[HSE06 on r²SCAN geometries] amorphous In-Ga-Zn oxide (In:Ga:Zn = 10:1:1), In atom (with a share of the trapped electrons; neighbours O at 2.15, 2.16 and 2.24 Å; nearest metal In at 2.85 Å; 2.09 Å from the defect) at an O vacancy holding one H (charge -1; as H on metal; the missing O was bonded to 3 In and 1 Zn; nearest metals In at 2.1 Å, In at 2.1 Å, Zn at 2.2 Å, In at 2.6 Å and Zn at 3.7 Å) (remark: such values missed their lab check, which had only other elements; a learned potential made the glass; it may ionize in a larger cell; metals trap two of the electrons, and in HSE06 such forms are almost never as stable as charge +1; the sign means little, as η is near 1): ¹¹⁵In quadrupole coupling C_Q (eQV_zz/h) = -349 MHz, quadrupolar asymmetry = 0.98
[hybrid DFT (HSE06)] bixbyite Y₂O₃, Si–Zr defect pair (Si_Y–Zr_Y), charge +1, spin 1/2, on the Y site with 6 O at a mean 2.28 Å and the Y site with 6 O at a mean 2.28 Å, about C1 symmetry, nucleus: O with 3 Y at 2.25 to 2.28 Å and 1 Zr at 2.27 Å, 2.27 Å from the atom with the most spin (remark: this charge is never the stable one): p-projected spin magnetization within the atom's PAW sphere = 0.016 electrons
[DLPNO-CCSD(T)/CBS//B3LYP-D4 plus ωB97M-V/SMD solvation with no outer waters and a literature proton hydration energy] the aqueous equilibrium [Hf(C2H4NO2)2(OH)2(H2O)] ⇌ [Hf(C2H4NO2)2(OH)3]⁻ + H⁺, ligand, in any protonation state: glycinate (remark: the same calculation in ωB97M-V/SMD missed its lab check; the method's mean absolute error on like measurements is 4.4 log units): negative base-10 logarithm of the acid dissociation constant at 25 °C = 6.7
[RPBE + transition-state theory with a kT/h prefactor] a Ga dangling bond (backed by three N) near the interface of Al2SiO5 on GaN(0001), 0.9 Å into the GaN from interface 1, the Ga face, (0001), of GaN against Al2SiO5, total charge 0, reaction: Ga-H → bare Ga + H on a nearby anion (remark: one path at one site in one model; not checked against measurements): log10(k_f/s⁻¹) with zero-point energy correction at 125 °C = -10.4, log10(k_f/s⁻¹) with zero-point energy correction at 400 °C = -0.6
[r²SCAN+rVV10 on r²SCAN geometries] a-SiO₂ with one OH per six Si and one extra Ag atom, q = 0, cell-to-cell mean (remark: not checked against measurements; the glass is a bond-switching model; a lower path may be missing): barrier to diffuse 10 Å from its lowest-energy site = 0.85 eV
[DFT (r2SCAN)] amorphous In-Zn mixed oxide with a molar In-to-Zn ratio of 1:3, O atom (bonded to 1 In and 3 Zn; 3.57 Å from the defect) at interstitial H (charge +1; as a hydroxyl; nearest metals Zn at 2.2 Å, Zn at 2.3 Å, Zn at 2.5 Å, Zn at 2.7 Å and Zn at 2.7 Å) (remark: not checked against measurements; a learned potential made the glass; without the cell's charged background, about 0.2 eV higher per unit of positive charge; with the core hole its sign may differ): initial-state ΔBE(O 1s) vs. the O mean in the defect-free film = 0.58 eV, initial-state ΔBE(O 1s) vs. the same atom without the defect = 0.07 eV
[DFT (PBEsol)] H-terminated Ge(100)-(2×1) (one H per dimer atom), band of the Hf-N stretch of N bonded to two C and Hf (mixed with the N-C stretch of CH2 bonded to C and N; the lower in wavenumber of 2 such; one mode per cell) at the reacting site after the step Ge-H* + Hf(NEtMe)4 → Ge-Hf(NEtMe)3* + HNEtMe, 1.3 nm² surface cell (remark: the product may have lower forms): vibrational frequency in the harmonic approximation = 498 1/cm
[HSE06 on r²SCAN geometries] amorphous InGaZnO₄ quenched at 270 K/ps, O vacancy holding one H (charge 0; as H on metal; the missing O was bonded to 2 In and 2 Zn; nearest metals Zn at 1.7 Å, Zn at 1.8 Å, Ga at 2.7 Å, In at 2.7 Å and Ga at 3.3 Å) (remark: not checked against measurements; a learned potential made the glass; it may ionize in a larger cell; this form is never the stable one in HSE06): overall ESR hyperfine broadening from In, Ga and H nuclei (standard deviation σ) = 758.6 mT, standard deviation of the full EPR spectrum due to In, Ga and H hyperfine splittings excluding the largest-contributing nucleus = 13.0 mT, fractional spin participation ratio in a supercell of approximately 170 atoms = 0.025